At the ωB97M-V//r²SCAN+rVV10 level, ZnMe2 adsorbed on hydroxylated bixbyite In2O3(111), with 3.4 bridging OH per nm² (non-dissociative adsorption, θ = 0.56 nm⁻²) (remark: not checked against measurements; at best metastable, as a reacted form is lower in r2SCAN+rVV10) shows an E_ad (negative values indicate attraction to the surface) of -1.02 eV.
According to RPBE//rev-vdW-DF2, CpH adsorbed on W(110) (remark: the same calculation in rev-vdW-DF2 missed its lab check) has an adsorption energy, with more negative values meaning stronger binding of -1.24 eV and a reaction energy of formation from gaseous CH₄ and gaseous H₂ of 5.26 eV.
At the rev-vdW-DF2 level, MoCl5 adsorbed on Co(0001), with a full layer of H in fcc hollows (coverage 1.19 per nm², intact) (remark: not checked against measurements; partly dissociated, with a bond stretched by over 18%) shows an E_ad (negative values indicate attraction to the surface) of -0.43 eV.
At the rev-vdW-DF2//r²SCAN+rVV10 level, SiPh(OMe)3 adsorbed on β-Si3N4(0001) with 6.0 F and 6.0 NH per nm² (coverage 0.67 per nm², intact) (remark: not checked against measurements) shows an E_ad (negative values indicate attraction to the surface) of -0.67 eV.
At the r²SCAN+rVV10 level, iPrOH adsorbed on α-cristobalite SiO2(101) with 4.9 single silanols per nm² (non-dissociative adsorption, θ = 0.61 nm⁻²) (remark: this method missed its lab check) shows an E_ad (negative values indicate attraction to the surface) of -0.92 eV.
At the HSE06-D3//r²SCAN+rVV10 level, HNMe2 adsorbed on hydroxylated monoclinic HfO2(001), with 7.6 bridging OH per nm² (coverage 0.95 per nm², intact) (remark: not checked against measurements) shows an E_ad (negative values indicate attraction to the surface) of -1.16 eV.
According to rev-vdW-DF2, SiI4 adsorbed on Si-terminated C54-TiSi2(111) (remark: this method missed its lab check) has an adsorption energy, with more negative values meaning stronger binding of -0.80 eV and a formation energy E_f with respect to gaseous HI, SiH₄ and H₂ of -3.46 eV.
At the rev-vdW-DF2//r²SCAN+rVV10 level, dicobalt hexacarbonyl tert-butylacetylene adsorbed on Si(111), with one H on each top Si atom (non-dissociative adsorption, θ = 0.87 nm⁻²) (remark: not checked against measurements) shows an E_ad (negative values indicate attraction to the surface) of -0.65 eV.
According to r²SCAN+rVV10, SiMe3(OEt) adsorbed on bare TiN(100) (coverage 0.86 per nm², intact) (remark: this method missed its lab check) has an E_ad (negative values indicate attraction to the surface) of -1.07 eV.
According to r²SCAN+rVV10, WCl₆ adsorbed on the hydroxylated α-Al₂O₃ (0001) surface (15.3 bridging OH nm⁻²) (non-dissociative adsorption, θ = 0.73 nm⁻²) (remark: not checked against measurements; the gap nearly closes, so it's sensitive to the cell and method) has an E_ad (negative values indicate attraction to the surface) of -0.56 eV.
At the ωB97M-V//r²SCAN+rVV10 level, SiMe3Cl adsorbed on fluorinated anatase TiO2(101), with 5.2 terminal F and 5.2 bridging F per nm² (non-dissociative adsorption, θ = 0.86 nm⁻²) (remark: not checked against measurements) shows an E_ad (negative values indicate attraction to the surface) of -0.40 eV.
According to RPBE-D3//r²SCAN+rVV10, CH₂F₂ on hydroxylated monoclinic ZrO₂(-111) with 4.5 bridging OH per nm² (non-dissociative adsorption, θ = 0.75 nm⁻²) (remark: not checked against measurements) has an E_ad (negative values indicate attraction to the surface) of -0.40 eV.